r2SCAN+rVV10 gives one Ar atom in amorphous phase of Zr2Al2O7 (site of lowest insertion energy in one supercell, nearest atom of the unperturbed glass 2.15 Å from its center, tightest contact Ar–O 2.60 Å, thermal motion neglected) (remark: a learned potential made the glass) a rigid-host harmonic ω_max of the guest of 210 cm⁻¹, a 2nd highest harmonic frequency from the guest-only partial Hessian of 180 cm⁻¹ and a 3rd highest harmonic normal-mode frequency of the gas species with the glass network fixed of 170 cm⁻¹.
r2SCAN+rVV10 gives Ca-doped wurtzite ZnO with Ca on 8.33% of cation sites (uniform switching path through layered-hexagonal, (0001) film, ε_biax = 0%, one quasirandom Zn44Ca4O48 cell) (remark: this method missed its lab check; real films switch at far lower fields) an E_c (intrinsic, max. path slope, forward) of 26.1 MV/cm and a backward-switching intrinsic E_c, from the steepest gradient of the energy–polarization path of 26.1 MV/cm.
DFT (r2SCAN) predicts that a Ga atom (bonded to 4 O; 3.89 Å from the defect) at interstitial H (charge -1; as a hydroxyl; nearest metals Zn at 2.4 Å, Ga at 2.4 Å, Ga at 2.4 Å, Ga at 2.5 Å and Ga at 2.7 Å) in amorphous In-Ga-Zn oxide (In:Ga:Zn = 1:4:1) (remark: such values missed their lab check; a learned potential made the glass; metals trap two of the electrons, and in HSE06 such forms are almost never as stable as charge +1; includes a lasting rearrangement of the glass) has a ⁷¹Ga quadrupolar coupling constant C_Q of -20.9 MHz and an electric field gradient asymmetry parameter of 0.64.
PBEsol ΔSCF on r2SCAN+rVV10 geometries predicts that an O atom (in C6H15O3Ti; bonded to C and Ti, and to Ti of the surface) of the adsorbed product of the step O-Ti(OiPr)3* + H2O → O-Ti(OH)(OiPr)2* + iPrOH (earlier: Ti(OiPr)4 binds at O-H and loses OiPr as iPrOH) on hydroxylated anatase TiO2(001), with 4.7 terminal OH per nm² (coverage 0.78 per nm²) (remark: not checked against measurements; the real surface's full reconstruction is left out; the product may have lower forms) has an O 1s core-level shift (CLS) vs. O bonded to C and Ti in gas-phase Ti(OiPr)4 of 0.36 eV.
HSE06 ΔSCF on r2SCAN+rVV10 geometries gives an O atom (in C3H9O4Si; bonded to C and Si; accepting an H bond from O) of the adsorbed product of the step O-SiMe2(OMe)* + O3 → O-SiMe(OMe)(OOOMe)* (earlier: SiMe2(OMe)2 binds at O-H and loses OMe as MeOH) on OH-terminated α-cristobalite SiO2(101) bearing 4.9 single Si–OH groups per square nanometer (adsorbed at an areal density of 0.61/nm²) (remark: not checked against measurements; the product may have lower forms) a core-level O 1s binding-energy shift (relative to O bonded to C and Si in gaseous SiMe2(OMe)2) of 0.86 eV.
PBE0-D3(BJ)/SMD//B3LYP-D4 predicts that the reaction in which OH⁻ cleaves the B–O bond of the borosilicate glass model fragment B(OH)2-OSi(OH)3 in an aqueous medium (1 M etchant, 2 more waters treated explicitly, associative channel) (remark: this method missed its lab check; in ωB97M-V/SMD it lies below a neighboring minimum, so is no barrier from that side) has a ΔG(TS2, 2 H transfers) vs. separated reactants at 25 °C of -1.4 kJ mol⁻¹.
RPBE on r2SCAN geometries gives the recoil ejection of NH from the surface of β-Si3N4 (0001) with surface densities of 6.0 F and 6.0 NH per square nanometre (kick 25° from the outward normal at a random open azimuth to the group NH as a whole, which has 2 N-Si bonds to the surface and whose N lies 1.32 Å below the highest atom, 1.50 nm² cell at 0 K) (remark: not checked against measurements) an E_removal (neutral NH to infinite separation, unrelaxed) of 6.87 eV.
DFT (r2SCAN) gives a Zn atom (bonded to 4 O; 1.88 Å from the defect) at an O vacancy (charge +2; the missing O was bonded to 1 In and 3 Zn; nearest metals Zn at 1.9 Å, Zn at 2.3 Å, Zn at 2.4 Å, In at 2.5 Å and In at 3.3 Å) in amorphous In-Zn oxide (In:Zn = 2:1) (remark: such values missed their lab check; a learned potential made the glass) a ⁶⁷Zn quadrupolar coupling constant C_Q of 22.6 MHz and an electric field gradient asymmetry parameter of 0.52.
r2SCAN on HSE06 geometries gives Ca on Al's site next to interstitial Cu in alpha-Al2O3 in R-3c (charge +2, spin 1, about C1 symmetry, nucleus: O with 4 Al at 1.90 to 2.14 Å and 1 Cu at 1.92 Å, 1.92 Å from the atom with the most spin) (remark: in a test radical the isotropic part was over 25% off the all-electron value) an isotropic ¹⁷O HFCC of -21.7 MHz and a ¹⁷O anisotropic HFCC A_aniso (A∥ = A_iso + 2A_aniso) of -14.4 MHz.
r2SCAN+rVV10 gives one H2O molecule in amorphous phase of In2O3 (site of lowest insertion energy in one supercell, nearest atom of the unperturbed glass 1 Å from its center, tightest contact H–O 1.32 Å, thermal motion neglected) (remark: a learned potential made the glass; bonds of the glass change; for the intact gas, which may also react with the glass) a net Bader charge on the molecule of -0.04 e, a maximum bond length in the molecule of 1.058 Å, a maximum host-atom displacement of 1.41 Å, a strain energy E_strain of the host glass of 1.16 eV and a residual strain energy after gas removal of 0.41 eV.
r2SCAN molecular dynamics predicts that the recoil ejection of ZnBr from the surface of reconstructed a-InGaZnO4 surface with OH, where Br has displaced OH at 6.9 per square nanometre (kick along the outward normal to the group ZnBr as a whole with ligands that it shared with its neighbours, which has 2 Zn-O, 1 Zn-Br, 1 Br-In and 1 Br-Zn bonds to the surface and whose Zn lies 1.66 Å below the highest atom, 1.16 nm² cell at 0 K, one trajectory after a recoil of 4.775 eV, the departing fragment being the kicked atoms with any ligands that hung on them, less any that have broken away) (remark: may be off, as the trajectory didn't conserve energy well; a learned potential made the glass) has a height gained by the departing fragment at t = 23.04 fs of 0.56 Å, a height gained by the departing fragment at t = 44.04 fs of 1.00 Å, a height gained by the departing fragment at t = 74.04 fs of 1.54 Å, a height gained by the departing fragment at t = 104.04 fs of 2.01 Å, a height gained by the departing fragment at t = 140.04 fs of 2.51 Å and a height gained by the departing fragment at t = 179.04 fs of 3.04 Å.
PBE0-D3(BJ)/SMD//B3LYP-D4 predicts that aqueous Si-Ge scission with OH⁻ as the etching species (Si(GeH3)(OH)2-GeH3 cluster for SiGe) (1 M etchant, 6 more waters treated explicitly, associative channel) (remark: this method missed its lab check; the change with temperature is unreliable; ωB97M-V's barriers for Ge and SiGe are far above those from measured etch rates) has a log10 of the Eyring rate constant per bond (s⁻¹) at 80 °C and 1 M etchant of 3.5.
DFT (r2SCAN) gives tin(IV) oxide (SnO2) in P42/mnm (rutile type, tensile loading in the [110] direction, transverse and shear stresses relaxed) (remark: past the first instability in r2SCAN) a true stress at 10% elongation of 23.9 GPa, a true stress at 12.5% elongation of 25.9 GPa, a true stress at 15% elongation of 26.6 GPa, a true stress at 17.5% elongation of 26.1 GPa and a true stress at 20% elongation of 25.1 GPa.
DFT (PBEsol) gives the band of the bend of SiH bonded to three Si (the lower in wavenumber of 2 such; one mode per cell) beside the reacting site before the step SiH3CH3(g) → SiH2CH3* + H* (at two bonded surface atoms (bare Si and bare Si)) on otherwise H-saturated Si(110) surface (slab model with a cell area of 1.3 nm²) (remark: not checked against measurements) an IR intensity per cell from the dynamic dipole normal to the surface of 0.3 km/mol.
binary-encounter-Bethe (BEB) theory on G0W0 levels//ωB97X-D3(BJ) gives gaseous FeCpH(CO)2 (name: dicarbonyl(cyclopentadienyl)hydridoiron) (remark: not checked against measurements) a total cross section for ionization by electron impact at 70 eV of 21.4 Å², a total cross section for ionization by electron impact at 100 eV of 21.6 Å², a total cross section for ionization by electron impact at 200 eV of 18.2 Å², a total cross section for ionization by electron impact at 500 eV of 11.3 Å² and a total cross section for ionization by electron impact at 1000 eV of 7.04 Å².
CCSD(T)//ωB97X-D3(BJ) gives the dissociative (e,2e) reaction of gas-phase TaCl5(OH2) leading to neutral TaCl4(OH2) and the Cl⁺ ion (remark: not checked against measurements) a reaction threshold energy from thermochemistry at 0 K of 16.57 eV.
PBEsol on HSE06 geometries gives the Be-Li pair (BeGa–LiGa) in beta-gallia in C2/m (charge 0, spin 1/2, on the Ga site with 4 O at a mean 1.84 Å and the Ga site with 4 O at a mean 1.84 Å, about C1 symmetry, nucleus: Ga with 4 O at 1.82 to 1.86 Å, 3.14 Å from the atom with the most spin) (remark: the isotropic part lacks core polarization) a Fermi contact term for ⁶⁹Ga of -41.8 MHz and an axial hyperfine coupling constant b of ⁶⁹Ga (with A∥ = a + 2b) of 0.94 MHz.
PBE0-D3(BJ)//ωB97X-D3(BJ) predicts that the gas-phase ion-pair formation e⁻ + Cu(OH)(iPr-amd) → Cu(OH)⁻ + iPr-amd⁺ (rearranged) + e⁻ (iPr-amd: N,N'-diisopropylacetamidinato) (remark: not checked against measurements) has a reaction threshold energy from thermochemistry at 0 K of 7.46 eV.
r2SCAN molecular dynamics gives the recoil ejection of F from the surface of monolayer of MoS2 with S replaced by F at 1.4 per nm² (momentum imparted along the outward normal to F lying 0.27 Å below the uppermost atom and held to the surface by 3 F-Mo bonds, 1.40 nm² surface cell at 0 K) (remark: not checked against measurements) an estimated kinetic energy remaining in the outward motion of F once free of the surface, given a recoil of 6.652 eV of 1.88 eV.
HSE06 at r2SCAN's lattice predicts that B on Si's site next to Si on Hf's site in HfSiO4 in I41/amd (charge -1, Cs symmetry, local vibrational mode: the 2nd highest of 3, mainly a stretch of O-B, in a phonon gap) (remark: its lab check passed, but had no case like this) has a harmonic vibrational frequency (96-site supercell, single k-point) of 842 cm⁻¹.
r2SCAN+rVV10//rev-vdW-DF2 gives scission of surface-bound CH2CH into surface-bound CH2 and CH on Ir(100) (remark: not checked against measurements) an energy of reaction with all species adsorbed separately of -0.49 eV.
DFT (r2SCAN) gives an O atom (bonded to 2 In, 1 Ga and 1 Zn; 3.16 Å from the defect) at an O vacancy (charge +2; the missing O was bonded to 3 In and 1 Zn; nearest metals In at 2.1 Å, In at 2.4 Å, In at 2.7 Å, Zn at 2.8 Å and Zn at 3.4 Å) in amorphous In-Ga-Zn-O (In:Ga:Zn = 2:1:3) (remark: such values missed their lab check; a learned potential made the glass; includes a lasting rearrangement of the glass) a nuclear quadrupole coupling constant C_Q of ¹⁷O of 1.64 MHz and an electric field gradient asymmetry parameter of 0.89.
B3LYP-D4/C-PCM with 12 explicit outer waters predicts that aqueous [Cu(C6H5O3)(H2O)4]⁺ (octahedral, doublet, ligand bound by 1 carbonyl O and 1 phenolic O; ligand, in any protonation state: maltolate) has an average copper–phenolic O bond length of 1.972 Å, a d_mean(Cu–O_carbonyl) of 2.019 Å, a ⟨r(Cu–OH2)⟩ of 2.250 Å, a total number of HBs donated to the outer solvating waters of 8 and a number of solute–outer water hydrogen bonds with the solute as acceptor of 5.
PBEsol on HSE06 geometries gives the Ba-F pair (BaHf–FO) in monoclinic hafnium dioxide (charge 0, spin 1/2, on the O site with 3 Hf at a mean 2.08 Å, about C1 symmetry, nucleus: Hf with 8 O at 2.04 to 2.88 Å, 2.16 Å from the atom with the most spin) (remark: this charge is never the stable one) a Voronoi atomic spin population ρ of -0.005 electrons.